DFT results

r2SCAN run on tetragonal Si₃Ta₄V (#140) finished: total magnetic moment per atom = 0.00 μB/atom
HSE06 run on trigonal AlN₂Sc (#156) finished: E_f = -1.57 eV per atom
the study of adsorption in HSE06 (starting from r2SCAN's structures) run on orthorhombic BaSc₂Te₄ (100) (#62) finished: E_ads of H₂O (HSE06) = -0.86 eV
r2SCAN run on rhombohedral Ca₃O₅Si (#160) finished: shallow-donor binding energy in the hydrogenic effective-mass approximation = 68.08 meV, effective donor Bohr radius aD = 8.3 angstrom, static relative permittivity εr screening a point charge = 12.9
r2SCAN+rVV10 run on Cu3TaTe4 (P-43m) finished: calculated minimum direct band gap = 1.75 eV
r2SCAN run on λ-O₅Ta₂ finished: E_f = -3.07 eV per atom [measured: O5Ta2 (phase not stated): formation enthalpy -2047 kJ/mol (298 K)]
r2SCAN run on hexagonal CsIr₃O₆ (#176) finished: E_f = -0.95 eV per atom
r2SCAN run on Cu4GeSe4 (R3m) finished: total magnetic moment per atom = 0.00 μB/atom
r2SCAN run on tetragonal Al₃Nb₂Ti (#123) finished: calculated density = 5.28 g/cm3, energy above the convex hull of competing phases = 34 meV/atom, E_coh = 5.11 eV per atom, electronic density of states at the Fermi level N(EF) = 0.47 per eV per atom
r2SCAN+U run on orthorhombic O₅SbV (#62) finished: incompressibility = 65 GPa
r2SCAN run on Ni2PtS (I4/mmm), (001) surface finished: surface energy = 0.07 J m-2
HSE06 run on cubic Bi₃O₆Y (#229) finished: calculated electronic band gap = 3.37 eV
r2SCAN+rVV10 run on monoclinic BCuF₆ (100) (#14) finished: electron affinity (semilocal DFT) = 10.01 eV, ionisation energy I at the semilocal level = 11.19 eV
r2SCAN run on trigonal LiScTe₂ (#164) finished: total magnetic moment per atom = 0.00 μB/atom
HSE06 run on triclinic Li₇Cu(SO₄)₄·4H₂O (#1) finished: calculated electronic band gap = 4.55 eV
r2SCAN run on rhombohedral F₂La₃S₂ (#166) finished: calculated density = 5.68 g/cm3, E_coh = 5.81 eV per atom, electronic density of states at the Fermi level N(EF) = 0.631 per eV per atom